Ta3PdSi3 (space group No. 12)
functional: DFT (r2SCAN)
mass density: 11.43 g cm⁻³
⟨d_NN⟩: 2.452 Å
a: 10.02 Å
b-axis length: 3.659 Å
cell parameter along the c axis: 12.47 Å
conventional unit-cell parameter β: 111.2 °

BaSe (space group No. 194)
functional: hybrid DFT (HSE06)
mass density: 4.059 g cm⁻³
⟨d_NN⟩: 3.219 Å
a: 5.575 Å
cell parameter along the c axis: 6.575 Å
avg. NN distance at the Ba site (4 neighbors): 3.236 Å
measured: BaSe (B1, Fm-3m): density = 5.02 g/cm³

CeIr2P2 (space group No. 139)
functional: DFT (PBEsol)
mass density: 12.21 g cm⁻³
⟨d_NN⟩: 2.523 Å
a: 3.922 Å
cell parameter along the c axis: 10.37 Å
avg. NN distance at the Ir site (4 neighbors): 2.397 Å

Li2CdTl (space group No. 216)
functional: DFT (PBEsol)
mass density: 7.171 g cm⁻³
⟨d_NN⟩: 2.919 Å
a: 6.741 Å
avg. NN distance at the Tl site (8 neighbors): 2.919 Å

Ca2LaAg2In7 (space group No. 166)
functional: DFT (r2SCAN)
mass density: 6.779 g cm⁻³
⟨d_NN⟩: 3.032 Å
a: 6.084 Å
cell parameter along the c axis: 28.39 Å
mean first-shell distance at the In site: 3.001 Å

Ti2SiWC4 (space group P3m1)
functional: DFT (r2SCAN)
mass density: 5.994 g cm⁻³
⟨d_NN⟩: 1.972 Å
a: 3.233 Å
cell parameter along the c axis: 10.89 Å
avg. NN distance at the W site (4 neighbors): 2.011 Å

TaVN (space group No. 129)
functional: DFT (r2SCAN)
mass density: 11.75 g cm⁻³
⟨d_NN⟩: 2.138 Å
a: 3.052 Å
cell parameter along the c axis: 7.461 Å
mean first-shell distance at the V site: 2.115 Å

TiMoRuIr5 (space group Pmm2)
functional: DFT (r2SCAN)
mass density: 17.43 g cm⁻³
⟨d_NN⟩: 2.701 Å
a: 3.849 Å
b-axis length: 3.868 Å
cell parameter along the c axis: 7.717 Å
avg. NN distance at the Ti site (12 neighbors): 2.740 Å